Calculated properties

Task: estimate the GGA-PBEsol result for neutral V_K (site 2 of 2) in PbCdK2O4 [#10] (32-atom cell, from the pure elements).
Answer: energy of formation 3.08 eV